[HSE] baddeleyite-type HfO2, complex of an O vacancy defect and Si on the Hf site, O sublattice position coordinated by 3 Hf atoms, mean separation 2.08 Å, total spin magnetization 0 μB (charge state -2), 1 μB (charge state -3), metastable state of the -2 defect (remark: it has rearranged away from the named sites; one charge is never the lowest (negative U); the host also self-traps holes; such energies were too low in their lab check): vertical photoluminescence energy for hole capture at charge -3 = 3.75 eV
[DD-r2SCAN] A-type La2O3, N on the O site, spin state with total moment 2 μB for defect charge +3 and 1 μB for defect charge +2 (remark: one charge is never the lowest (negative U); the host also self-traps holes; such values missed their lab check): vertical photoluminescence energy for hole capture at charge +2 = 0.66 eV, vertical photoionisation energy for hole release from charge state +3 = 3.38 eV
[r²SCAN] HfZrO4 [Pc], Rh on the Hf site, spin state with total moment 1 μB for defect charge 0 and 0 μB for defect charge -1 (remark: the host also self-traps holes; such energies were too low in their lab check): vertical photoluminescence energy for hole capture at charge -1 = 0.61 eV, vertical photoionisation energy for hole release from charge state 0 = 2.25 eV
[HISS] 4H-SiC [P63mc], complex of a H interstitial defect and a native C interstitial, spin-polarized, total moment 1 μB at charge state 0 and 0 μB at charge state -1, not the lowest-energy structure but a metastable one at charge state -1 (remark: such values missed their lab check): vertical luminescence energy for conduction-band electron capture, initial defect charge 0 = 0.17 eV, optical ionization energy (vertical) for electron detrapping from charge -1 = 0.94 eV, vertical photoluminescence energy for hole capture at charge -1 = 2.74 eV, vertical photoionisation energy for hole release from charge state 0 = 3.51 eV